Calculated properties

- bare rutile TiO2(110), ordered monolayer of the thiol C10H5F17S (R-SH → RS* + H*, R = 1H,1H,2H,2H-perfluorodecyl, H* on a surface anion): BEEF-vdW on rev-vdW-DF2 geometries (remark: this kind of calculation missed its lab check; sensitive to the slab's thickness; at one density or more, protons moved, so the layer isn't quite the equation's product) most stable coverage by energy per molecule (among 2.09, 2.61 and 3.49) 2.09 molecules/nm²
- amorphous Ga2O3, Ga atom (bonded to 4 O at 1.78 to 1.93 Å), non-defective cell, melt-quench realization 7: r²SCAN with semicore states (remark: such values missed their lab check; a learned potential made the glass) ⁷¹Ga quadrupolar coupling constant C_Q 27.0 MHz